Formula	Space group	System	Method	Remark	Result
orthorhombic La2OsIrSi4	Amm2	-	r²SCAN	-	cell volume per atom 19.1 Å³/atom
orthorhombic TlPbCl3	Pnma	-	GGA-PBEsol	-	cell volume per atom 28.3 Å³/atom
triclinic PbSnGePAs	P1	-	r²SCAN	-	density of states within about 0.2 eV of the Fermi energy 0.160 states/eV per atom; arithmetic mean of the Voigt and Reuss shear moduli 12.92 GPa; E_Hill 35.49 GPa; νH 0.373; polycrystalline longitudinal sound velocity 3.197 km s⁻¹; transverse acoustic velocity vT in polycrystalline form 1.438 km s⁻¹
triclinic Zn3P2O8	P-1	-2.25% strain applied along the [010] axis	MACE-MPA-0 (machine-learned potential)	-	strain energy 1.387 meV per atom; σ (uniaxial, tension positive) -1.622 GPa
tetragonal Zr8Ru3Zn	P4/mmm	-	HSE	-	C33 187.0 GPa; C44 72.55 GPa; νH 0.284; polycrystalline longitudinal sound velocity 5.350 km s⁻¹; transverse acoustic velocity vT in polycrystalline form 2.940 km s⁻¹; ΘD (elastic) 363.3 K
PtAu3Cu2Al10	Amm2	-	PET-MAD-S 1.6 (machine-learned potential)	without LO-TO splitting	highest-frequency Γ mode without LO–TO splitting 398 cm^-1
CdZnS2	Amm2	-	GGA-PBEsol	-	spectral reflectance at 589 nm 29.50 %; real refractive index (589 nm) 3.361; optical extinction coefficient at a wavelength of 589 nm 0.230; real refractive index (193 nm) 2.260
trigonal Ga3Se2S	P3m1	+1.5% biaxial (0001) strain at constant perpendicular cell length	HSE06+D3	-	⟨dNN⟩ 2.430 Å; shortest bond length from Ga to its first coordination sphere 2.382 Å; longest Ga bond length in the first coordination shell 2.459 Å